Simulation summary

According to r2SCAN+rVV10, a surface Ga atom (bonded to 3 N, and to S of the adsorbate; 1.8 Å below the adsorbate-free surface's top heavy atom) beside the adsorbed product of the step NH2* + H2S → SH* + NH3 on GaN(10$\bar{1}$0) with one NH$_2$ on each surface Ga atom and one H on each surface N atom (coverage 1.01 × 10¹⁴ cm⁻²) (remark: the product may have lower forms) has a shortest Ga–N bond length of 1.94 Å, a largest bonded Ga–N distance of 1.95 Å and a d(Ga–S_ads) of 2.26 Å.